Calculated properties

## tetragonal GaInNa$_2$Se$_4$ in I-42m, no. 121
PBEsol results
hole mass (harmonic mean over directions): 1.138 m_e
shear modulus (Hill average): 5.18 GPa
Young's modulus (Hill average): 14.80 GPa
elastic constant C11: 40.11 GPa
elastic constant C12: 36.75 GPa